Computed values

| Formula | Symmetry | Method | Result |
|---|---|---|---|
| VNiOs2 | Cmcm | DFT-r2SCAN | magnetization M 0.0 μB/atom |
| hexagonal YNiAl | P$\bar{6}$2m, hexagonal | DFT-r2SCAN | modulus of rigidity (G) 38 GPa; modulus of elasticity in tension 100 GPa |
| CoWF6 | R-3 | r2SCAN+U | density 5.59 g/cm^3; formation energy with respect to competing phases -34 meV per atom |
| Tl2MnPdF6 | P4/mmm | DFT-HSE06 | largest local moment 4.22 μ_B; J$_s$ 0.00 T; lowest energy among non-FM spin configurations, referenced to FM -44 meV per magnetic atom |